Calculated properties

## monoclinic Y₈C₃O₂ (space group C2/m, monoclinic)
DFT (r2SCAN) results
bulk elastic modulus: 85 GPa

## Cd4ZnTe5 (space group I-4)
r2SCAN+rVV10 results
formation energy: -0.52 eV atom⁻¹

## triclinic Al₃₁BC₁₆Se₈S₈ (space group P1, triclinic)
r2SCANh results
bandgap calculated with spin–orbit coupling (SOC): 2.32 eV
crystal density: 3.20 g cm⁻³
decomposition energy ΔEd (compound minus competing phases): 29 meV/atom

## orthorhombic ScGeTe₄ (space group Cmc2₁, orthorhombic)
r2SCAN+D4 results
exfoliation energy: 20.1 meV/Å^2
exfoliation energy per unit area without the van der Waals term: 7.98 meV/Å^2

## tetragonal Hf₅Si₄ (space group P4₁2₁2, tetragonal), interstitial nickel (Niᵢ)
DFT (r2SCAN) results
binding energy of an extra nickel atom to the host lattice: -1.11 eV
volume occupied by a single inserted Ni atom: 13.5 Å^3
net cell magnetic moment change ΔM for one added Ni atom: 0.00 μB

## rhombohedral Hg₂TeS (space group R3m, rhombohedral)
r2SCAN+rVV10 results
crystal density: 7.75 g cm⁻³
decomposition energy ΔEd (compound minus competing phases): 65 meV/atom
energy of cohesion: 1.90 eV atom⁻¹
density of states at the Fermi level: 0.04 per eV per atom

## SrCo2Al9 (space group P6/mmm)
DFT (r2SCAN) results
crystal density: 3.59 g cm⁻³
decomposition energy ΔEd (compound minus competing phases): -53 meV/atom
energy of cohesion: 4.03 eV atom⁻¹
density of states at the Fermi level: 0.13 per eV per atom
observed: density 3.49 g/cm³ (single crystal, measured density)

## rhombohedral AlGeSe₃ (space group R3̄, rhombohedral)
hybrid DFT (HSE06) results
calculated direct band gap: 2.59 eV

## Ba7Al16SnO32 (space group P3)
r2SCAN0 results
cell volume per atom: 14.7 Å^3/atom

## monoclinic Ag₂HgSnTe₃S (space group Cm, monoclinic)
r2SCAN+rVV10 results
crystal density: 6.44 g cm⁻³
decomposition energy ΔEd (compound minus competing phases): 46 meV/atom
energy of cohesion: 2.81 eV atom⁻¹

## tetragonal Cu₄CdZnSn₂S₈ (space group P4̄2m, tetragonal)
r2SCAN+rVV10 results
formation energy: -0.54 eV atom⁻¹

## monoclinic europium(II) orthosilicate
DFT (r2SCAN) results
formation energy: -3.23 eV atom⁻¹

## Nb5Se2 (space group I4/mmm), scheme: MBD-FI, parts: layers
the tool for HSE06 with many-body dispersion results
exfoliation energy (HSE06, no vdW correction): 0.8 meV/Å^2

## tetragonal Cu₃₀Si₂H (space group P4/mmm, tetragonal), spin-unpolarized
DFT (r2SCAN) results
crystal density: 8.79 g cm⁻³
energy of cohesion: 3.87 eV atom⁻¹
density of states at the Fermi level: 0.281 per eV per atom

## tetragonal InTe (indium(II) telluride) (space group I4/mcm, tetragonal)
HSEsol results
net spin moment: 0.00 μ_B/atom

## Eu3Tl2 (space group P4/mbm)
r2SCAN+rVV10 results
formation energy: -0.45 eV atom⁻¹

## tetragonal SrCuSeF (space group P4/nmm, tetragonal)
derived from a search for surface states (r2SCAN) results
surface band gap as a percentage of the bulk gap at the semi-local level: 79 %

## hexagonal ScMn₆Ge₆ (space group P6/mmm, hexagonal), (101̄0)-oriented surface, slab: large
RPBE results
adsorption energy of atomic hydrogen at the GGA-RPBE level: -0.38 eV
adsorption energy of atomic nitrogen at the GGA-RPBE level: -1.03 eV
ΔE_H* − ΔE_N* (RPBE): 0.643 eV

## hexagonal CrAs (chromium monoarsenide) (space group P6₃/mmc, hexagonal), (202̄3)-oriented surface
DFT (r2SCAN) results
E_vac − EF: 4.74 eV

## orthorhombic ZnAlSbTe (space group Pmn2₁, orthorhombic)
hybrid DFT (HSE06) results
calculated direct band gap: 2.22 eV

## triclinic Cs₃Cu₄Hg(SO₄)₈ (space group P1, triclinic)
r2SCAN+U results
remark: the magnetic order is undecided
net spin moment: 0.15 μ_B/atom

## Ti₂ZnN MAX phase, (101̄0)-oriented surface
r2SCAN+rVV10 results
E_vac − EF: 3.59 eV

## tetragonal bismuth(III) oxybromide
r2SCAN+rVV10 results
crystal density: 8.08 g cm⁻³
decomposition energy ΔEd (compound minus competing phases): -90 meV/atom
energy of cohesion: 3.59 eV atom⁻¹
observed: density 8.08 g/cm³ (tetragonal, 298 K)

## tetragonal CuGaSnS₄ (space group I4̄, tetragonal)
r2SCAN+rVV10 results
formation energy: -0.59 eV atom⁻¹

## rhombohedral ZnAlAsS (space group R3m, rhombohedral)
hybrid DFT (HSE06) results
calculated direct band gap: 2.27 eV
bandgap calculated with spin–orbit coupling (SOC): 2.17 eV

## monoclinic Cs₃BP₂ (space group C2/c, monoclinic)
DFT (r2SCAN) results
formation energy: -0.58 eV atom⁻¹

## tetragonal CrPd₅PtTe₂ (space group I4mm, tetragonal), (001)-oriented surface
DFT (r2SCAN) results
remark: on the PtTe side of (001), next to Pt
energy barrier for H₂S dissociation from the molecularly adsorbed state (r²SCAN): 0.27 eV
r2SCAN transition-state energy for H₂S dissociation: -0.17 eV
r2SCAN final-state (FS) energy of H₂S split into neighbouring adsorbates: -0.67 eV

## hexagonal Sc₂Fe₃Si (space group P6₃/mmc, hexagonal)
DFT (r2SCAN) results
formation energy: -0.43 eV atom⁻¹

## hexagonal WB₄ (tungsten tetraboride) (space group P6₃/mmc, hexagonal), (101̄0)-oriented surface
DFT (r2SCAN) results
surface energy: 2.97 J m⁻²

## rhombohedral LuBi₃O₆ (space group R3̄, rhombohedral)
HSE06, of the electrons alone, at long wavelengths results
index of refraction: 2.161
refractive index anisotropy (Δn): 0.073

## orthorhombic AgCdGaTe₃ (space group C222₁, orthorhombic), (021)-oriented surface
r2SCAN+rVV10 results
surface energy: 0.46 J m⁻²

## fairfieldite (Ca₂Mn(PO₄)₂·2H₂O)
r2SCAN+U+rVV10 results
crystal density: 3.15 g cm⁻³
decomposition energy ΔEd (compound minus competing phases): -7 meV/atom
observed: density 3.095 g/cm³ (fairfieldite, single crystal, calculated from X-ray cell)